Computed values

compound; system; theory; remark; polarization switching barrier [meV per formula unit]; reaction energy of polarization switching, E_final − E_initial, without dopant rearrangement [meV per formula unit]; ½ΔP on switching, c-axis component [μC/cm²]
Ca-Hf co-doped wurtzite Al0.67Sc0.33N with 4.17% Ca and 4.17% Hf on the cation sites; 0 GPa, one Al28Sc16Hf2Ca2N48 quasirandom supercell, spatially uniform +P to −P switching through P6_3/mmc; DFT-r2SCAN; not checked against measurements; 74.1; 12.5; 104.7